r2SCAN on HSE06 geometries run on periclase (MgO), Al–B defect pair (Al_{Mg}–B_{Mg}), charge +1, spin 1/2, about Cs symmetry, nucleus: Mg with 6 O at 2.04 to 2.12 Å and 1 B at 2.53 Å, 2.53 Å from the atom with the most spin finished: magnesium-25 quadrupole coupling constant eQV_zz/h = -1.44 MHz, spin-up minus spin-down electron count in the atom's Voronoi cell = 0.006 electrons
HSE run on monoclinic HfO2 [P2_1/c], Mg–Y defect pair (Mg_{Hf}–Y_{Hf}), charge 0, spin 1/2, about C1 symmetry, nucleus: Mg with 6 O at 1.98 to 2.30 Å, part of the defect, 2.3 Å from the atom with the most spin (remark: the sign means little, as η is near 1) finished: magnesium-25 quadrupole coupling constant eQV_zz/h = -4.94 MHz, quadrupolar asymmetry parameter η_Q = 0.97
HSE run on alpha-Al2O3 [R-3c], Mg on Al's site next to N on O's site, charge +1, spin 1/2, about C1 symmetry, nucleus: Mg with 5 O at 1.85 to 2.22 Å and 1 N at 2.15 Å, part of the defect, 2.15 Å from the atom with the most spin finished: magnesium-25 quadrupole coupling constant eQV_zz/h = -10.4 MHz, quadrupolar asymmetry parameter η_Q = 0.14, spin-up minus spin-down electron count in the atom's Voronoi cell = 0.010 electrons, s-projected spin magnetization within the atom's PAW sphere = -0.001 electrons, d-projected spin magnetization within the atom's PAW sphere = 0.003 electrons
DD-PBE0 on HSE06 geometries run on c-In2O3, Ga–Mg defect pair (Ga_{In}–Mg_{In}), charge 0, spin 1/2, on the In site with 6 O at a mean 2.18 Å and the In site with 6 O at a mean 2.19 Å, about C1 symmetry, nucleus: Mg with 6 O at 2.09 to 2.19 Å, part of the defect, 2.15 Å from the atom with the most spin (remark: a lower, rearranged state exists) finished: magnesium-25 quadrupole coupling constant eQV_zz/h = -4.38 MHz, spin-up minus spin-down electron count in the atom's Voronoi cell = -0.007 electrons
DD-PBE0 on HSE06 geometries run on 4H-SiC, Mg–Si defect pair (Mg_{Si}–Si_{C}), 4H polytype, charge +1, spin 1/2, on the hexagonal site of Si and the quasi-cubic site of C, about Cs symmetry, nucleus: Mg with 6 C at 1.97 to 2.59 Å and 5 Si at 2.32 to 2.54 Å, part of the defect, 2.46 Å from the atom with the most spin (remark: this charge is never the stable one) finished: magnesium-25 quadrupole coupling constant eQV_zz/h = -10.1 MHz, spin-up minus spin-down electron count in the atom's Voronoi cell = 0.004 electrons